DFT results

According to DFT (PBE), orthorhombic Ga3NAs2 (Imm2) has a lattice parameter a of 3.786 angstrom, a unit-cell parameter b of 11.41 angstrom, a unit-cell edge length c of 5.298 angstrom, a ρ of 5.411 g/cc, a mean distance to the closest neighbouring atom of 2.162 angstrom and a shortest interatomic distance of 1.981 angstrom. At the DFT (PBE) level, trigonal LiNbO3 shows a lattice parameter a of 5.185 angstrom, a unit-cell edge length c of 14.00 angstrom, a ρ of 4.518 g/cc, a mean distance to the closest neighbouring atom of 1.924 angstrom and a mean Nb–neighbor distance (6 nearest neighbors) of 2.020 angstrom. Experiment gives LiNbO3 (R3c) a = 5.147, c = 13.856 Å (trigonal, distorted ilmenite type, single crystal) and a density of 4.64 g/cm³ (trigonal, X-ray density). At the r2SCAN meta-GGA level, Sn_Sb (site 1 of 2) in trigonal Ga3As2Sb (P3m1) (site fraction 1/6) shows a lattice parameter a of 4.107 angstrom, a unit-cell edge length c of 20.29 angstrom, a ⟨dNN⟩ (dopant site, 4-fold coordination) of 2.577 angstrom and a relative change in volume per atom of -0.312 %. According to DFT (PBEsol), La_Y in C14 YOs2 (site fraction 1/12) has a lattice parameter a of 5.258 angstrom, a unit-cell edge length c of 8.834 angstrom, a ⟨dNN⟩ (dopant site, 16-fold coordination) of 3.173 angstrom and a relative change in volume per atom of 0.600 %. At the DFT (PBE) level, MoRuN2 (P63/mmc) shows a lattice parameter a of 2.877 angstrom, a unit-cell edge length c of 11.18 angstrom, a ρ of 9.330 g/cc, a mean distance to the closest neighbouring atom of 2.146 angstrom and a shortest interatomic distance of 2.121 angstrom. At the r2SCAN meta-GGA level, trigonal ScAgGe (P31m) shows a lattice parameter a of 6.882 angstrom and a unit-cell edge length c of 4.033 angstrom. At the r2SCAN+D3(BJ) level, trigonal NbSn2S6 (P-3m1) shows a lattice parameter a of 3.568 angstrom and a unit-cell edge length c of 17.70 angstrom. According to DFT (PBEsol), Al_Sn in tetragonal CoSn2 (I4/mcm) (site fraction 1/16) has a lattice parameter a of 6.253 angstrom, a unit-cell edge length c of 5.362 angstrom, a ⟨dNN⟩ (dopant site, 15-fold coordination) of 3.074 angstrom and a relative change in volume per atom of -1.486 %. At the DFT-LDA level, SnSiGe2 (P3m1) shows a lattice parameter a of 4.082 angstrom and a unit-cell edge length c of 6.738 angstrom. At the DFT (PBE) level, tetragonal Ca3Cu2O4Cl2 (I4/mmm) shows a lattice parameter a of 3.869 angstrom, a unit-cell edge length c of 22.15 angstrom, a ρ of 3.829 g/cc, a mean distance to the closest neighbouring atom of 2.256 angstrom and a shortest interatomic distance of 1.936 angstrom. In experiments on it, a = 3.863 Å (powder). According to DFT (PBEsol), Ge_Al in orthorhombic Ga2AlN3 (Cmc21) (site fraction 1/4) has a lattice parameter a of 3.177 angstrom, a unit-cell parameter b of 16.48 angstrom, a unit-cell edge length c of 5.180 angstrom, a ⟨dNN⟩ (dopant site, 4-fold coordination) of 1.924 angstrom and a relative change in volume per atom of 2.149 %. According to DFT (PBEsol), D023 ZrAl3 (I4/mmm) has a lattice parameter a of 3.985 angstrom and a unit-cell edge length c of 17.18 angstrom. Experimentally, it has a = 4.01, c = 17.32 Å (tetragonal).